Computed values

amorphous In-Ga-Zn-O (In:Ga:Zn = 2:1:3), In atom (neighbours O at 2.04, 2.05, 2.20, 2.24 and 2.34 Å; nearest metal In at 3.21 Å; 2.52 Å from the defect) at an O vacancy (charge +2; the missing O was bonded to 2 In and 2 Zn; nearest metals Zn at 2.5 Å, Zn at 2.5 Å, In at 2.5 Å, In at 3.0 Å and Zn at 3.1 Å) by HSE06 ΔSCF on r2SCAN geometries (remark: not checked against measurements; a learned potential made the glass; without the cell's charged background, about 0.2 eV higher per unit of positive charge) → core-electron binding energy shift ΔCEBE of In 3d from the In mean in the defect-free film 0.55 eV
baddeleyite-type HfO$_2$, substitutional osmium on the hafnium site, μ$_{tot}$(q = 0) = 2 μB, μ$_{tot}$(q = -1) = 1 μB by DFT-r2SCAN (remark: the host also self-traps holes; such values missed their lab check) → free-to-bound emission linewidth at 0 K (hole capture in charge state -1) 0.49 eV
CO adsorbed on Si-terminated CoSi2(111) precovered with 16.1 Si per nm², 1.12 nm² cell by optB88-vdW//rev-vdW-DF2 (remark: the same calculation in rev-vdW-DF2 missed its lab check on clean surfaces) → ΔE$_{ads}$ (negative for stable adsorption) -0.20 eV, adsorption energy relative to that on the clean surface (positive = destabilized) 1.25 eV
amorphous Al$_2$O$_3$ with 7.2 OH/nm², reaction OH* + triazole → C2H2N3* + H2O (triazole = 1,2,4-triazole), 1.11 nm² surface unit cell, gas-phase pressure of 10 Pa by transition-state theory on r2SCAN+rVV10 (remark: this method missed its lab check on sticking probabilities; a lower path may exist; includes a surface proton's move; one patch of a glass that a learned potential made; other bonds change too; the slab has a lower form) → Arrhenius activation energy of the reaction from the adsorbed state at 250 °C 1.07 eV, lg(A/s⁻¹) for the forward reaction of the adsorbed reactant, T = 250 °C 12.1, decadic logarithm of the rate coefficient in s⁻¹ for reaction out of the adsorbed state at 250 °C 1.8
Cu (space group Fm-3m), free-standing 3.04 nm thick (100) film, 17 atomic layers, 300 K, current along [011] by RPBE on rescaled r2SCAN geometries (remark: not checked against measurements) → Sharvin conductance per unit width 44.0 G₀/nm, ballistic Landauer conductance per cross-sectional area G/A 1.09 ×10¹⁵ S/m², ballistic conductance per unit area relative to bulk 0.976, electrical conductivity normalized to the bulk value for the same constant relaxation time 0.927
CHCO/Rh(111) by r2SCAN+rVV10//rev-vdW-DF2 (remark: the same calculation in rev-vdW-DF2 missed its lab check; the slab's lower magnetic state isn't used) → formation energy referenced to gas-phase CH$_4$, H$_2$O and H$_2$ 2.70 eV
H-terminated Si(111) (one H per surface Si atom), etch step (*Si)Si(OH)3 + H2O(g) + NH3(g) → *SiH + NH3(g) + Si(OH)4(g) (H2O breaking the last Si-Si back bond, with NH3 as the proton's relay; once the site has reacted with 2 H2O), 1.15 nm² surface cell by r2SCAN+rVV10 (remark: may include the relief of strain in an etched pit) → bond length d_Si–H in the product for the bond formed in the reaction 1.47 angstrom
a free-standing (001) film of 6 cation layers cut from tetragonal (P42/nmc) ZrO2, indexed on a 3.6 × 3.6 × 5.2 Å cell, with 4 H2O taken up on each face per 26 Å² cell by r2SCAN+rVV10 (remark: not checked against measurements; it may have no barrier to the lower form; some molecules are loosely bound and turn easily; sensitive to the arrangement of H; only metastable; the k-mesh can miss a band edge) → ionisation potential averaged over the two faces 7.42 eV, EA (average of both surfaces) 2.86 eV, theoretical band gap (counting any surface states) 4.56 eV
gaseous P(OMe)2, name: dimethoxophosphorus by ωB97X-D3(BJ) → zero-point energy correction 2.325 eV
Si dangling bond (backed by two Ge and one O) with added S near the interface of HfO2/SiO2 on Si0.75Ge0.25(001) strained to Si, 0.4 Å into the Si$_{0.75}$Ge$_{0.25}$ from interface 4, lower (001) face of Si$_{0.75}$Ge$_{0.25}$ against SiO$_2$ by HISS (remark: one site in one model; a lower structure may be missing; the same calculation in HSE06 missed its lab check) → trap energy E$_T$ − E$_V$ for the 0/-1 transition, with respect to the Si$_{0.75}$Ge$_{0.25}$ valence band 0.06 eV
SiH$_2$N(CH$_3$)$_2$* decomposition to SiHN(CH$_3$)$_2$* + H* on the Si termination of C49-TiSi$_2$(021) in the a < c < b cell setting by optB88-vdW//rev-vdW-DF2 (remark: the same calculation in rev-vdW-DF2 missed its lab check) → activation energy (E$_a$) relative to the adsorbed reactant state 0.33 eV
Sb-substituted 3C-SiC (F-43m) at a doping level of 1.5×10²¹ atoms/cm³ (3.12% of C lattice positions), neutral dopants in a periodic supercell, undoped r2SCAN lattice parameters, without SOC by HSE06 on r2SCAN geometries (remark: not checked against measurements) → shift with doping of the lowest-lying state of the split conduction band minimum (CBM) -0.601 eV, CB-edge spectral weight in the lowest split level 31 %, change in energy on doping of the second-lowest level arising from the conduction band edge splitting 0.058 eV, unfolding weight of the second CBM sublevel in order of increasing energy 66 %
β-Si3N4(0001) with 6.0 NH2 and 6.0 NH per nm², Si atom (in C5H13O2Si; bonded to 2 O and C, and to N of the surface) of the adsorbed product of the step N-H* + Si(nPr)(OMe)3 → N-Si(nPr)(OMe)2* + MeOH, coverage 0.67 per nm² by r2SCAN on r2SCAN+rVV10 geometries (remark: the product may have lower forms) → ground-state Bader charge of Si 3.06 e, final-state partial charge on Si from Bader analysis, including the charge of the core hole 2.88 e, screening electrons gained by the adsorbate with the core hole (Bader count, which overstates charge transfer) 0.31
orthorhombic La$_2$Sn$_5$ (space group Cmmm, No. 65), DFT-r2SCAN optimised structure, a$_0$ < c$_0$ < b$_0$ by DFT-PBEsol → mean Fermi velocity v$_F$ 5.74 ×10⁵ m/s
free-standing Janus WSSe ML (2H) containing S at one W site by r2SCAN+rVV10 (remark: an unsure charge correction; such values missed their lab check) → (-/2-) CTL above the VBM 2.41 eV, (-/2-) CTL below the CBM -0.56 eV, vacuum-referenced (-1/-2) charge transition level -3.26 eV
InGaZnO$_4$ quenched into the amorphous state at 270 K ps⁻¹, Ga atom (bonded to 4 O; 3.05 Å from the defect) at an O vacancy (charge +2; the missing O was bonded to 2 In and 2 Zn; nearest metals Zn at 1.6 Å, Zn at 1.9 Å, In at 2.5 Å, In at 2.6 Å and Ga at 3.0 Å) by DFT-r2SCAN (remark: not checked against measurements; a learned potential made the glass; includes a lasting rearrangement of the glass; without the cell's charged background, about 0.2 eV higher per unit of positive charge; with the core hole its sign may differ) → initial-state contribution to the Ga 1s binding energy shift from the average over Ga atoms in the defect-free film -0.25 eV, Ga 1s binding energy shift in the initial-state approximation, relative to the same atom without the defect -0.06 eV
cubic Al$_2$Sc (space group Fd$\bar{3}$m, No. 227), randomly distributed Sc vacancies, 18% of Sc sites, equivalent to 5.9 per 100 total lattice sites by LDA on PBEsol geometries → N(E$_F$) 0.58 states/(eV atom)
hydrogenated amorphous silicon carbonitride (SiCN:H) with 21% H (modelled as Si46N32C26H28), one He atom, at one cell's bottleneck, in a ring of 9 Si, 5 C and 4 N atoms, centred 1.21 Å from the nearest atom of the undisturbed glass, closest contact He to H 1.74 Å by r2SCAN+rVV10 (remark: the glass is a bond-switching model; bonds of the glass change) → length of the jump through the saddle point 7.5 angstrom, maximum net displacement of a glass atom in the jump over the barrier 0.1 angstrom, migration energy E$_m$ for that individual jump from its shallower side, computed with coarser settings 1.07 eV, energy barrier for that single jump from its lower-energy side at coarser settings 1.17 eV
amorphous In-Ga-Zn-O (In:Ga:Zn = 2:1:1), In atom (bonded to 5 O; to 6 O without the defect; 2.58 Å from the defect) at an O vacancy (charge 0; the missing O was bonded to 2 In and 1 Ga; nearest metals Ga at 1.6 Å, In at 1.9 Å, In at 2.6 Å, Zn at 2.7 Å and Zn at 2.9 Å) by DFT-r2SCAN (remark: not checked against measurements; a learned potential made the glass; with the core hole its sign may differ) → initial-state contribution to the In 1s binding energy shift from the average over In atoms in the defect-free film 0.46 eV, In 1s binding energy shift in the initial-state approximation, relative to the same atom without the defect 0.34 eV
amorphous Ga-Zn-O with Ga:Zn = 2:1, O atom (bonded to 3 Ga at 1.84 to 1.87 Å), defect-free, melt-quenched sample 1 by DFT-r2SCAN (remark: such values missed their lab check; a learned potential made the glass) → ¹⁷O quadrupolar coupling constant C_Q 5.87 MHz, η$_Q$ 0.12
methylated amorphous SiO$_2$ with 2.8 Si-CH$_3$/nm² and 1.4 OH/nm² (model of SiOCH), benzenethiol adsorbed, 1.45 nm² supercell by transition-state theory on r2SCAN+rVV10 (remark: not checked against measurements; one patch of a glass that a learned potential made; the slab may have a lower form) → Arrhenius E$_{des}$ for intact molecular desorption at 250 °C 0.69 eV, log10 of the pre-exponential for desorption of the adsorbed molecule without reaction, in s⁻¹, at 250 °C 17.0, base-10 logarithm of the rate constant for desorption of the intact molecule in s⁻¹ at 150 °C 8.8, base-10 logarithm of the rate constant for desorption of the intact molecule in s⁻¹ at 250 °C 10.4, base-10 logarithm of the rate constant for desorption of the intact molecule in s⁻¹ at 350 °C 11.4, base-10 logarithm of the rate constant for desorption of the intact molecule in s⁻¹ at 450 °C 12.1
polar Pca2₁ ZrO$_2$ containing Ni on 9.38% of cation sites together with compensating O-site vacancies on 4.69% of O sites, σ = 0, Zr$_{29}$Ni$_3$O$_{61}$ SQS (one configuration), monodomain, direction 1 = longest axis, direction 3 = +P defined from the fluorite structure by DFT-PBEsol (remark: not checked against measurements) → piezoelectric strain coefficient d$_{33}$ -0.9 pm/V, piezoelectric strain coefficient d$_{31}$ 8.7 pm/V, piezoelectric strain coefficient d$_{32}$ -4.8 pm/V, piezoelectric strain coefficient d$_{15}$ 6.6 pm/V, piezoelectric strain coefficient d$_{24}$ 23.6 pm/V, d$_{33}$,f of a substrate-clamped film along the c axis -0.99 pm/V
H-terminated Si$_{0.5}$Ge$_{0.5}$(100)-(2×1) (one H per dimer atom), reaction AsH3 → AsH2* + H* (opening one of the surface's Si-Ge bonds), 1.22 nm² supercell by rev-vdW-DF2//r2SCAN+rVV10 (remark: r2SCAN+rVV10 missed its lab check on barriers; one random arrangement of the alloy) → activation barrier from the adsorbed state 1.71 eV, transition-state energy relative to the separated reactants 1.50 eV
CH$_3$NHC adsorbed at the Si-terminated (011) face of MnP-structured RhSi, with axes b < a < c by RPBE//rev-vdW-DF2 (remark: the same calculation in rev-vdW-DF2 missed its lab check) → formation energy referenced to gas-phase CH$_4$, NH$_3$ and H$_2$ 3.55 eV